First-principles data

r²SCAN+rVV10 on rev-vdW-DF2 geometries predicts that an ordered monolayer of the thiol C12H10S (R-SH → RS* + ½ H2, R = biphenyl-4-yl) on clean nickel (111) surface (3.85 molecules per nm², 2 per cell) (remark: not checked against measurements; uncertain by about 0.2 μB) has a spin moment of the ferromagnetic slab after coating minus that before of -0.3 μB per molecule.